First-principles data

PBEsol on HSE06 geometries gives a Co atom occupying a Si lattice site in 4H-carborundum (4H polytype, charge -1, spin 2, on the hexagonal site of Si, about Cs symmetry, nucleus: C with 3 Si at 1.84 to 1.86 Å and 1 Co at 1.98 Å, 1.98 Å from the atom with the most spin, mean of 3 alike) (remark: the ground state is unsure; not a gapped ground state in this method) a ¹³C Fermi contact term a of 5.60 MHz, a dipolar ¹³C hyperfine coupling constant T (A∥ = a_iso + 2T) of 3.91 MHz and a ∫(ρ↑ − ρ↓) dV over the atom's Voronoi cell of 0.212 electrons.
HSE06 hybrid DFT gives substitutional Cu in C (carbon) (space group No. 227) (charge +1, spin 1, about C3v symmetry, nucleus: C with 3 C at 1.49 to 1.52 Å and 1 Cu at 1.79 Å, 1.79 Å from the atom with the most spin, mean of 3 alike) a ¹³C Fermi contact term a of 29.2 MHz, a dipolar ¹³C hyperfine coupling constant T (A∥ = a_iso + 2T) of 22.6 MHz, a ∫(ρ↑ − ρ↓) dV over the atom's Voronoi cell of 0.363 electrons, a local s-channel spin population (PAW-sphere projection) of 0.016 electrons and a p-orbital spin population in the atom's PAW sphere of 0.240 electrons.